First-principles data

- Ba2V2Te2O11 (space group P21/m): r²SCAN conduction-band Fröhlich electron–phonon coupling constant 11.8, αh 9.21, average LO phonon energy 42 meV
- Ag3TaSe2S2 (space group Cmm2): r2SCAN+rVV10 and r2SCAN conduction-band Fröhlich electron–phonon coupling constant 0.226, electron polaron binding energy 6.8 meV, effective mass of the electron polaron 0.57 mₑ, αh 0.262, polaronic binding energy of a hole 7.9 meV, hole polaron effective mass 0.74 mₑ
- rucklidgeite (PbBi2Te4) (space group R-3m): r2SCAN+rVV10 and r2SCAN conduction-band Fröhlich electron–phonon coupling constant 0.339, electron polaron binding energy 5.0 meV, effective mass of the electron polaron 0.15 mₑ, αh 0.368, polaronic binding energy of a hole 5.4 meV, hole polaron effective mass 0.18 mₑ
- YAg3S3 (space group R-3): r²SCAN conduction-band Fröhlich electron–phonon coupling constant 1.32, electron polaron binding energy 31 meV, effective mass of the electron polaron 0.46 mₑ, αh 1.83, polaronic binding energy of a hole 44 meV, hole polaron effective mass 1.0 mₑ